Calculations on the (110) surface of Hf4TiN5 (space group I4/m) (19.9 Å film) with r2SCAN+D3(BJ) yield an E_surf of 2.86 J/m2.